DFT results

Crystal & Symmetry & System & Functional & Remark & Result \\
\hline
TaPtSe5 & Cmcm & - & MS-B86bl & - & mean density of states in a window of roughly ±0.4 eV centred on E_F 0.259 states/eV per atom \\
ScNiZn4 & Pmma & Hf substituting for Sc, 1 in 4 & DFT-HSE06 & - & mean density of states in a window of roughly ±0.4 eV centred on E_F 0.375 states/eV per atom \\
triclinic CuWO4 & - & substitutional Ti impurity at the Cu site (Ti_Cu), 1 in every 4 substituted & DFT-r2SCAN & not the ground state & mean density of states in a window of roughly ±0.4 eV centred on E_F 0.204 states/eV per atom; spin polarization P close to the Fermi level -89.18 %; total magnetization of the cell 1 μ_B; max. atomic spin moment m_s 0.355 μ_B \\
AlB2-type MoB2 & - & - & DFT-r2SCAN & - & mean density of states in a window of roughly ±0.4 eV centred on E_F 0.481 states/eV per atom \\